At the GGA-PBEsol level, Sc5Co4Ni in P4/mmm (under uniaxial strain of +2.4% in the [100] direction, other dimensions fixed) shows a frequency of the lowest Γ-point optical mode (negative values denote imaginary frequencies) of 63.19 cm-1.

At the r²SCAN level, Cu2SnS3 in Cc (-0.5% [001] uniaxial strain) shows a frequency of the lowest Γ-point optical mode (negative values denote imaginary frequencies) of 56.47 cm-1.

According to PET-OMat-S+D3(BJ) (machine-learned potential), Cd3InAlS6 in R3m (on the lattice of Zn3InAlS6) has a frequency of the lowest Γ-point optical mode (negative values denote imaginary frequencies) of -37.38 cm-1.

According to GGA-PBEsol, Hg2Zn2Se3Te in R3m has a frequency of the lowest Γ-point optical mode (negative values denote imaginary frequencies) of 20.18 cm-1.